First-principles data

[PW91] TaNbC (tantalum niobium carbide) (P3m1): average DOS within approximately ±0.4 eV of the Fermi level = 0.383 states/eV per atom
[PW91] intermetallic AgAl (P-6m2): average DOS within approximately ±0.2 eV of the Fermi level = 0.259 states/eV per atom, mean magnitude of the group velocity on the Fermi surface = 10.22 10⁵ m/s
[r2SCAN meta-GGA] Sc₃InGa₂N₆ (scandium indium gallium nitride) (P3m1), (0001) biaxial strain, ε = -1.2%: frequency of the lowest Γ-point optical mode (negative values denote imaginary frequencies) = 78.01 cm^-1, average ε∞ = 8.347, orientationally averaged refractive index in the long-wavelength limit = 2.889
[DFT-LDA] ScInN2 (C2/m), -1% biaxial strain in the (001) plane: mean atomic volume = 11.6 Å³ per atom